Simulation summary

When a neutral O vacancy (next to 1 Fe) in Sr2FeO3F (I4mm) (28-atom cell) is calculated with HSEsol, the theoretical ε(lowest unoccupied) − ε(highest occupied) is 1.208 eV, the total spin magnetic moment of the cell is 0.000 Bohr magnetons and the highest spin moment of any atom is 4.037 Bohr magnetons.